Simulation summary

* the reaction Ru(cymene)(chd)* → Ru(cyclo[CH2CHCHCHCHCH])(cymene)* + H* on Ru(0001) precovered with 7.5 O per nm², 1.59 nm² cell, chd: 1,3-cyclohexadiene, cymene: p-cymene: r²SCAN+rVV10//rev-vdW-DF2 (remark: the same calculation in rev-vdW-DF2 missed its lab check on clean surfaces' barriers; any barrier to entering the layer is left out) Ea,app (from the gas-phase reactant) -1.00 eV
* reaction Mo(PhMe)2* → Mo(cyclo[C(CH2)CHCHCHCHCH])(PhMe)* + H* on Mo(110) precovered with 9.1 O per nm², 1.75 nm² cell: RPBE//rev-vdW-DF2 (remark: the barrier may be too high, as the path starts above the reactants' lowest state; the layer rearranges into a higher form than its reference, and a lower one may exist; any barrier to entering the layer is left out) Ea,app (from the gas-phase reactant) 2.05 eV